1. trigonal B₆P₃BiSb₂ in P3m1: DFT-PBEsol E_form 0.2 eV per atom
2. rhombohedral CoSnCl₆ in R3̄: evGW0@r²SCAN calculated band gap 2.9 eV
3. tetragonal LaBi in P4/mmm, under 6 GPa: SCAN (remark: doubtful) Fermi-surface average of vF 4.031 10⁵ m/s
4. tetragonal Mg₅NiIn in P4/mmm, +0.75% equibiaxial strain in (001): DFT-r2SCAN mean atomic volume 20 A^3/atom
5. monoclinic BaGaP₂O₈ in C2/m: OFR2 near-Fermi-level density of states (DOS, window half-width ≈ 0.4 eV) 0.703 states/eV per atom
6. CS2 in Pnma: r²SCAN+D4+SOC (remark: doubtful: it includes the strain energy of another functional's geometry) E_form 0.2 eV per atom
7. InGa2Al3As6 in P3m1, +1.6% uniaxial strain along [11-20]: DFT-r2SCAN electron effective mass m* 0.16 m₀
8. monoclinic MgCrF₅ in C2/c, 90° spiral spin structure: DFT-HSE06 magnetization M 0.0 μB/atom